O vacancy in a TiN(001)/amorphous ZrO2/TiN(001) stack, 2.3 Å from the terminating plane of the electrode at interface 2, local bonding 1 Ti + 3 Zr, density per area 8.6×10¹³ cm⁻²
functional: DFT (PBEsol)
remark: one site in one model; the defect moves or rebonds away from this site; another form of the defect shifts it differently; includes a wider rearrangement of the stack; the oxide holds a little charge at the Fermi level; only its sign was checked against measurements
electron injection barrier shift (positive = EWF increase): -0.26 eV

Ti vacancy in a stack of amorphous HfO2 between TiN(001) electrodes, at interface 1, in the electrode monolayer next to the oxide, with 5 N–defect and 1 O–defect bonds, 8.6×10¹³ cm⁻²
functional: DFT (PBEsol)
remark: one site in one model; only its sign was checked against measurements
electron injection barrier shift (positive = EWF increase): 0.14 eV